According to r²SCAN+rVV10, the Fm$\bar{3}$m Li$_2$O(111)/Pnma LaBO$_3$(011) interface has a W$_{sep}$ of 1.30 J m-2, a shortest distance across the interface of 1.81 angstrom and an interface dipole (ID) of -0.0637 eV.
According to r²SCAN+rVV10, the P4$_2$/mnm IrO$_2$(100)/I4/mmm TiH$_2$(112) interface has a W$_{sep}$ of 4.40 J m-2, a shortest distance across the interface of 1.67 angstrom and a work function difference (film minus the substrate) of 2.73 eV.
At the r²SCAN+rVV10 level, the I$\bar{4}$2d CuBS$_2$(101)/Fm$\bar{3}$m SrO(100) interface shows a W$_{sep}$ of 0.923 J m-2, a shortest distance across the interface of 1.90 angstrom and an interface dipole (ID) of 2.03 eV.
At the r²SCAN+rVV10 level, the Pm$\bar{3}$m KMgF$_3$(100)/Pnma PbBi$_2$S$_4$(001) interface shows a W$_{sep}$ of 0.361 J m-2, a shortest distance across the interface of 2.64 angstrom and an interface dipole (ID) of -0.416 eV.
According to r²SCAN+rVV10, F-43m AlAs(110) on P-4m2 AlInAs2(112) [zincblende (110)] has a W$_{sep}$ of 1.78 J m-2, a shortest distance across the interface of 2.45 angstrom and an interface dipole (ID) of 0.0600 eV.
At the r²SCAN+rVV10 level, the P4$_2$/mnm IrO$_2$(110)/Pm$\bar{3}$m KZnF$_3$(100) interface (remark: this method failed a lab check: work of separation) shows a W$_{sep}$ of 1.61 J m-2.
According to r²SCAN+rVV10, the Fm$\bar{3}$m BaO(100)/I$\bar{4}$2d CaGeN$_2$(001) interface has a W$_{sep}$ of 1.59 J m-2, a shortest distance across the interface of 1.89 angstrom and an interface dipole (ID) of -2.37 eV.
According to r²SCAN+rVV10, the P$\bar{3}$m1 MgCl$_2$(0001)/I$\bar{4}$2d CuGaS$_2$(110) interface, coincidence cell 2 has a W$_{sep}$ of 0.166 J m-2, a shortest distance across the interface of 3.39 angstrom and an interface dipole (ID) of -0.0159 eV.
According to r²SCAN+rVV10, I41/amd HfSiO4(100) on R-3m Al4C3(0001) has a W$_{sep}$ of 0.910 J m-2, a shortest distance across the interface of 1.90 angstrom and an interface dipole (ID) of -0.348 eV.
According to r²SCAN+rVV10, the P4$_1$2$_1$2 SiO$_2$(001)/R$\bar{3}$m MgCN$_2$(01$\bar{1}$2) interface has a W$_{sep}$ of 1.54 J m-2, a shortest distance across the interface of 1.79 angstrom and an interface dipole (ID) of 3.77 eV.
According to r²SCAN+rVV10, the Fm$\bar{3}$m SrO(100)/P2$_1$2$_1$2$_1$ BaGeO$_3$(001) interface has a W$_{sep}$ of 0.579 J m-2, a shortest distance across the interface of 2.54 angstrom and an interface dipole (ID) of 0.204 eV.
At the r²SCAN+rVV10 level, Fm-3m Ag(100) on Pm-3m BaSnO3(100) (remark: this method failed a lab check: work of separation) shows a W$_{sep}$ of 1.37 J m-2.
At the r²SCAN+rVV10 level, the Fm$\bar{3}$m Na$_2$O(111)/Fm$\bar{3}$m BaO(100) interface shows a W$_{sep}$ of 0.379 J m-2, a shortest distance across the interface of 2.40 angstrom and an interface dipole (ID) of -0.341 eV.
At the r²SCAN+rVV10 level, the P$\bar{3}$m1 MgBr$_2$(0001)/F$\bar{4}$3m BP(110) interface shows a W$_{sep}$ of 0.221 J m-2, a shortest distance across the interface of 3.70 angstrom and an interface dipole (ID) of -0.146 eV.
At the r²SCAN+rVV10 level, the P6$_3$/mmc Hf(10$\bar{1}$0)/P4$_2$/mnm ZnSb$_2$O$_6$(101) interface (remark: this method failed a lab check: work of separation) shows a W$_{sep}$ of 6.89 J m-2.
At the r²SCAN+rVV10 level, the F$\bar{4}$3m ZnS(110)/P$\bar{4}$3m Cu$_3$NbSe$_4$(110) interface shows a W$_{sep}$ of 0.728 J m-2, a shortest distance across the interface of 2.20 angstrom and an interface dipole (ID) of 0.195 eV.
At the r²SCAN+rVV10 level, the F$\bar{4}$3m ZnS(110)/Pnma CaSnO$_3$(010) interface shows a W$_{sep}$ of 1.12 J m-2, a shortest distance across the interface of 1.99 angstrom and an interface dipole (ID) of 0.754 eV.
According to r²SCAN+rVV10, the Fd$\bar{3}$m MgAl$_2$O$_4$(110)/Pm$\bar{3}$m PbTiO$_3$(110) interface, coincidence cell 2 has a W$_{sep}$ of 2.88 J m-2, a shortest distance across the interface of 1.84 angstrom and an interface dipole (ID) of 0.478 eV.
According to r²SCAN+rVV10, the P6$_3$/mmc TaS$_2$(0001)/Fm$\bar{3}$m K$_2$Te(111) interface (remark: this method failed a lab check: work of separation) has a W$_{sep}$ of 0.453 J m-2.
According to r²SCAN+rVV10, the P4/mmm CoPt(001)/Pmc2$_1$ AlGaN$_2$(100) [wurtzite (11-20)] interface (remark: this method failed a lab check: work of separation) has a W$_{sep}$ of 2.58 J m-2.
At the r²SCAN+rVV10 level, the R$\bar{3}$m Y$_2$C(0001)/P6$_3$/mmc Ti$_2$AlC(0001) interface shows a W$_{sep}$ of 2.97 J m-2, a shortest distance across the interface of 3.16 angstrom and a work function difference (film minus the substrate) of -0.715 eV.
According to r²SCAN+rVV10, Fm-3m Cu(111) on P4/mmm BaNb7O9(001) has a W$_{sep}$ of 1.36 J m-2, a shortest distance across the interface of 2.48 angstrom and a work function difference (film minus the substrate) of 1.97 eV.
At the r²SCAN+rVV10 level, the P4$_2$/mnm RuO$_2$(100)/P6$_3$/mmc WB$_2$(0001) interface, coincidence cell 3 shows a W$_{sep}$ of 5.00 J m-2, a shortest distance across the interface of 1.99 angstrom and a work function difference (film minus the substrate) of 0.897 eV.
At the r²SCAN+rVV10 level, the P$\bar{3}$1c Ti$_6$O(10$\bar{1}$0)/P2/c ScNbO$_4$(010) interface (remark: this method failed a lab check: work of separation) shows a W$_{sep}$ of 2.83 J m-2.